DFT results

According to Boltzmann equation in r2SCAN, HfMoN2 (#62) (remark: without scattering by electrons; metallic, and in good metals electrons carry most of the heat; the lattice part leaves out scattering by electrons, so may be too high) has a κ_ph anisotropy ratio (max/min, 300 K, r2SCAN-BTE) of 2.31, a κ_lat along the lowest-conductivity axis (T = 300 K, BTE, r²SCAN) of 9.58 W/(m·K) and an orientation-averaged phonon thermal conductivity at 300 K from r²SCAN Boltzmann transport calculations of 13.83 W/(m·K).
At the Boltzmann equation in r2SCAN+rVV10 level, Er3Te2Tl (#71) (remark: without scattering by electrons; metallic, and in good metals electrons carry most of the heat; the lattice part leaves out scattering by electrons, so may be too high) shows a κ_ph anisotropy ratio (max/min, 300 K, r2SCAN-BTE) of 2.04, a κ_lat along the lowest-conductivity axis (T = 300 K, BTE, r²SCAN) of 7.97 W/(m·K) and an orientation-averaged phonon thermal conductivity at 300 K from r²SCAN Boltzmann transport calculations of 10.92 W/(m·K).
At the Boltzmann equation in r2SCAN+rVV10 level, zinc-blende GaN (#216) shows a κ_ph anisotropy ratio (max/min, 300 K, r2SCAN-BTE) of 1.00, a κ_lat along the lowest-conductivity axis (T = 300 K, BTE, r²SCAN) of 234.01 W/(m·K), a mean relative phonon linewidth at 300 K (dispersion-corrected r2SCAN) of 0.1 % and an orientation-averaged phonon thermal conductivity at 300 K from r²SCAN Boltzmann transport calculations of 234.01 W/(m·K). In experiments on GaN (P63mc), the thermal conductivity is 220 W/(m K).
According to Boltzmann equation in r2SCAN+rVV10, MgTe5Zn4 (#156) has a κ_ph anisotropy ratio (max/min, 300 K, r2SCAN-BTE) of 1.65, a κ_lat along the lowest-conductivity axis (T = 300 K, BTE, r²SCAN) of 7.53 W/(m·K), a mean relative phonon linewidth at 300 K (dispersion-corrected r2SCAN) of 1.0 % and an orientation-averaged phonon thermal conductivity at 300 K from r²SCAN Boltzmann transport calculations of 10.79 W/(m·K).
According to Boltzmann equation in r2SCAN+rVV10, Sc2GaS (Cmcm) (remark: without scattering by electrons; metallic, and in good metals electrons carry most of the heat; the lattice part leaves out scattering by electrons, so may be too high) has a κ_ph anisotropy ratio (max/min, 300 K, r2SCAN-BTE) of 1.90, a κ_lat along the lowest-conductivity axis (T = 300 K, BTE, r²SCAN) of 8.23 W/(m·K), an orientation-averaged phonon thermal conductivity at 300 K from r²SCAN Boltzmann transport calculations of 12.51 W/(m·K) and an orientationally averaged lattice contribution to the thermal conductivity for a crystallite size of 20 nm at 300 K (vdW-corrected r2SCAN) of 4.35 W/(m·K).
According to Boltzmann equation in r2SCAN, O12SrW4 (#229) (remark: without scattering by electrons; metallic, and in good metals electrons carry most of the heat; the lattice part leaves out scattering by electrons, so may be too high) has a κ_ph anisotropy ratio (max/min, 300 K, r2SCAN-BTE) of 1.00, a κ_lat along the lowest-conductivity axis (T = 300 K, BTE, r²SCAN) of 18.95 W/(m·K), an orientation-averaged phonon thermal conductivity at 300 K from r²SCAN Boltzmann transport calculations of 18.95 W/(m·K) and an average lattice thermal conductivity at 300 K for a grain size of 20 nm (r2SCAN) of 8.87 W/(m·K).
According to Boltzmann equation in r2SCAN+rVV10, MgCd2Te3 (Cc) has a κ_ph anisotropy ratio (max/min, 300 K, r2SCAN-BTE) of 1.12, a κ_lat along the lowest-conductivity axis (T = 300 K, BTE, r²SCAN) of 3.30 W/(m·K), a mean relative phonon linewidth at 300 K (dispersion-corrected r2SCAN) of 1.8 % and an orientation-averaged phonon thermal conductivity at 300 K from r²SCAN Boltzmann transport calculations of 3.48 W/(m·K).
At the Boltzmann equation in r2SCAN level, Li2VF6 (P42/mnm) (remark: without scattering by spins) shows a κ_ph anisotropy ratio (max/min, 300 K, r2SCAN-BTE) of 1.25, a κ_lat along the lowest-conductivity axis (T = 300 K, BTE, r²SCAN) of 2.32 W/(m·K) and a Tr(κ_L)/3 (r2SCAN, T = 300 K) of 2.71 W/(m·K).
At the Boltzmann equation in r2SCAN+rVV10 level, Cu3GaTe4 (Pmn21) (remark: without scattering by electrons; metallic, and in good metals electrons carry most of the heat; the lattice part leaves out scattering by electrons, so may be too high) shows a κ_ph anisotropy ratio (max/min, 300 K, r2SCAN-BTE) of 1.42, a κ_lat along the lowest-conductivity axis (T = 300 K, BTE, r²SCAN) of 8.32 W/(m·K) and an isotropically averaged lattice contribution to the thermal conductivity at 300 K (vdW-corrected r2SCAN) of 9.59 W/(m·K).
At the Boltzmann equation in r2SCAN level, AlCu3Se4 (#121) (remark: without scattering by electrons; metallic, and in good metals electrons carry most of the heat; the lattice part leaves out scattering by electrons, so may be too high) shows a κ_ph anisotropy ratio (max/min, 300 K, r2SCAN-BTE) of 1.01, a κ_lat along the lowest-conductivity axis (T = 300 K, BTE, r²SCAN) of 10.66 W/(m·K) and a Tr(κ_L)/3 (r2SCAN, T = 300 K) of 10.7 W/(m·K).
At the Boltzmann equation in r2SCAN+rVV10 level, AsIn2Sb (#115) (remark: without scattering by electrons) shows a κ_ph anisotropy ratio (max/min, 300 K, r2SCAN-BTE) of 1.12, a κ_lat along the lowest-conductivity axis (T = 300 K, BTE, r²SCAN) of 11.48 W/(m·K) and an isotropically averaged lattice contribution to the thermal conductivity at 300 K (vdW-corrected r2SCAN) of 12.4 W/(m·K).
According to Boltzmann equation in r2SCAN+rVV10, Ag2ZnGeTe4 (I-4) has a κ_ph anisotropy ratio (max/min, 300 K, r2SCAN-BTE) of 1.06, a κ_lat along the lowest-conductivity axis (T = 300 K, BTE, r²SCAN) of 1.18 W/(m·K), a mean relative phonon linewidth at 300 K (dispersion-corrected r2SCAN) of 4.0 % and an orientation-averaged phonon thermal conductivity at 300 K from r²SCAN Boltzmann transport calculations of 1.23 W/(m·K).
According to Boltzmann equation in r2SCAN, CuGaMnS3 (#8) (remark: without scattering by spins) has a κ_ph anisotropy ratio (max/min, 300 K, r2SCAN-BTE) of 1.23, a κ_lat along the lowest-conductivity axis (T = 300 K, BTE, r²SCAN) of 6.97 W/(m·K) and an orientation-averaged phonon thermal conductivity at 300 K from r²SCAN Boltzmann transport calculations of 7.68 W/(m·K).
According to Boltzmann equation in r2SCAN, olivine-type Mn2S4Si (#62) (remark: without scattering by spins) has a κ_ph anisotropy ratio (max/min, 300 K, r2SCAN-BTE) of 2.01, a κ_lat along the lowest-conductivity axis (T = 300 K, BTE, r²SCAN) of 1.69 W/(m·K), an orientation-averaged phonon thermal conductivity at 300 K from r²SCAN Boltzmann transport calculations of 2.50 W/(m·K) and an average lattice thermal conductivity at 300 K for a grain size of 50 nm (r2SCAN) of 1.4 W/(m·K).
At the Boltzmann equation in r2SCAN level, CdMg5S6 (#12) shows a κ_ph anisotropy ratio (max/min, 300 K, r2SCAN-BTE) of 1.15, a κ_lat along the lowest-conductivity axis (T = 300 K, BTE, r²SCAN) of 4.17 W/(m·K), a mean relative spectral width of the phonon modes at 300 K from Boltzmann transport theory at the r²SCAN level of 2.39 % and a Tr(κ_L)/3 (r2SCAN, T = 300 K) of 4.43 W/(m·K).
According to Boltzmann equation in r2SCAN, stannite CdCu2SiTe4 has a κ_ph anisotropy ratio (max/min, 300 K, r2SCAN-BTE) of 1.28, a κ_lat along the lowest-conductivity axis (T = 300 K, BTE, r²SCAN) of 4.12 W/(m·K), a mode-averaged phonon linewidth normalized by frequency at 300 K with the r2SCAN meta-GGA of 1.5 % and an orientation-averaged phonon thermal conductivity at 300 K from r²SCAN Boltzmann transport calculations of 4.90 W/(m·K).
According to Boltzmann equation in r2SCAN, AsGd4Se3 (#139) (remark: without scattering by electrons or spins; metallic, and in good metals electrons carry most of the heat; the lattice part leaves out scattering by electrons, so may be too high) has a κ_ph anisotropy ratio (max/min, 300 K, r2SCAN-BTE) of 1.25, a minimum over directions of the r2SCAN lattice thermal conductivity (LTC) at 300 K of 25.21 W/(m·K) and an orientation-averaged phonon thermal conductivity at 300 K from r²SCAN Boltzmann transport calculations of 29.37 W/(m·K).
At the Boltzmann equation in r2SCAN+rVV10 level, Al2AsBi (#122) shows a κ_ph anisotropy ratio (max/min, 300 K, r2SCAN-BTE) of 1.18, a κ_lat along the lowest-conductivity axis (T = 300 K, BTE, r²SCAN) of 17.18 W/(m·K), a mean relative phonon linewidth at 300 K (dispersion-corrected r2SCAN) of 0.4 % and an orientation-averaged phonon thermal conductivity at 300 K from r²SCAN Boltzmann transport calculations of 19.29 W/(m·K).
According to Boltzmann equation in r2SCAN+rVV10, Sn8Te7Se (R3m) (remark: without scattering by electrons) has a κ_ph anisotropy ratio (max/min, 300 K, r2SCAN-BTE) of 1.05, a κ_lat along the lowest-conductivity axis (T = 300 K, BTE, r²SCAN) of 1.64 W/(m·K) and an isotropically averaged lattice contribution to the thermal conductivity at 300 K (vdW-corrected r2SCAN) of 1.69 W/(m·K).
According to Boltzmann equation in r2SCAN, In5Sb3SnTe (#1) (remark: without scattering by electrons) has a κ_ph anisotropy ratio (max/min, 300 K, r2SCAN-BTE) of 1.03, a κ_lat along the lowest-conductivity axis (T = 300 K, BTE, r²SCAN) of 5.81 W/(m·K) and an orientation-averaged phonon thermal conductivity at 300 K from r²SCAN Boltzmann transport calculations of 5.91 W/(m·K).
At the Boltzmann equation in r2SCAN level, Mn2O6Sc (#162) (remark: without scattering by electrons or spins; metallic, and in good metals electrons carry most of the heat; the lattice part leaves out scattering by electrons, so may be too high) shows a κ_ph anisotropy ratio (max/min, 300 K, r2SCAN-BTE) of 1.63, a κ_lat along the lowest-conductivity axis (T = 300 K, BTE, r²SCAN) of 7.05 W/(m·K) and an orientation-averaged phonon thermal conductivity at 300 K from r²SCAN Boltzmann transport calculations of 10.02 W/(m·K).
According to Boltzmann equation in r2SCAN, Cu2S4SnZn (#82) has a κ_ph anisotropy ratio (max/min, 300 K, r2SCAN-BTE) of 1.01, a κ_lat along the lowest-conductivity axis (T = 300 K, BTE, r²SCAN) of 9.44 W/(m·K), a mode-averaged phonon linewidth normalized by frequency at 300 K with the r2SCAN meta-GGA of 2.1 % and an orientation-averaged phonon thermal conductivity at 300 K from r²SCAN Boltzmann transport calculations of 9.46 W/(m·K). In experiments on Cu2S4SnZn (I-4), the thermal conductivity is 4.72 W/(m K) (300 K).
At the Boltzmann equation in r2SCAN level, Mg3SSe2 (#9) shows a κ_ph anisotropy ratio (max/min, 300 K, r2SCAN-BTE) of 1.22, a κ_lat along the lowest-conductivity axis (T = 300 K, BTE, r²SCAN) of 11.61 W/(m·K), a mode-averaged phonon linewidth normalized by frequency at 300 K with the r2SCAN meta-GGA of 0.7 % and an orientation-averaged phonon thermal conductivity at 300 K from r²SCAN Boltzmann transport calculations of 12.84 W/(m·K).
According to Boltzmann equation in r2SCAN, Gd7Ni2Te2 (Imm2) (remark: without scattering by electrons or spins; metallic, and in good metals electrons carry most of the heat; the lattice part leaves out scattering by electrons, so may be too high) has a κ_ph anisotropy ratio (max/min, 300 K, r2SCAN-BTE) of 1.47, a κ_lat along the lowest-conductivity axis (T = 300 K, BTE, r²SCAN) of 1.30 W/(m·K), an orientation-averaged phonon thermal conductivity at 300 K from r²SCAN Boltzmann transport calculations of 1.53 W/(m·K) and an average lattice thermal conductivity at 300 K for a grain size of 20 nm (r2SCAN) of 0.806 W/(m·K).